First-principles data

compound & system & functional & remark & result \\
\hline
substitutionally Al-doped MgZnO$_2$ (Pmc21, 6.25% of Zn sites, 1.3×10²¹ cm⁻³) & long-range-ordered alloy, regularly spaced neutral dopants, constrained to the pristine r2SCAN cell & r2SCAN & not checked against measurements & direction-averaged linear strain of the lattice at zero stress 0.016 %; linear strain along a after variable-cell relaxation -0.015 %; strain along the b lattice vector with the cell unconstrained -0.001 %; lattice strain parallel to c on releasing the cell constraint 0.065 %; doping-induced linear strain coefficient β (ε = βN) 0.12 Å^3; theoretical band gap change due to dopant-induced lattice strain alone -0.003 eV \\
InP (F-43m) with Hg on 6.25% of the In sites (1.2×10²¹ cm⁻³) & periodic array of neutral dopants, at the undoped r2SCAN+rVV10 lattice & r2SCAN & not checked against measurements & direction-averaged linear strain of the lattice at zero stress -0.064 %; doping-induced linear strain coefficient β (ε = βN) -0.52 Å^3; theoretical band gap change due to dopant-induced lattice strain alone 0.011 eV \\
bulk InSb (F-43m) in which 6.25% of the indium sites are occupied by germanium (impurity density 9.0×10²⁰ cm⁻³) & ordered neutral dopants, lattice constants fixed at pristine r2SCAN+rVV10 values & r2SCAN & not checked against measurements; rough, as the carriers share unlike valleys & direction-averaged linear strain of the lattice at zero stress -0.103 %; doping-induced linear strain coefficient β (ε = βN) -1.14 Å^3; theoretical band gap change due to dopant-induced lattice strain alone 0.019 eV \\
substitutionally Sn-doped MgZnO$_2$ (Pmc21, 12.5% of Mg sites, 2.6×10²¹ cm⁻³) & long-range-ordered alloy, regularly spaced neutral dopants, constrained to the pristine r2SCAN cell & r2SCAN & not checked against measurements; the host is distorted throughout the cell & direction-averaged linear strain of the lattice at zero stress 0.866 %; linear strain along a after variable-cell relaxation 0.302 %; strain along the b lattice vector with the cell unconstrained 0.412 %; lattice strain parallel to c on releasing the cell constraint 1.883 %; doping-induced linear strain coefficient β (ε = βN) 3.27 Å^3; theoretical band gap change due to dopant-induced lattice strain alone -0.103 eV \\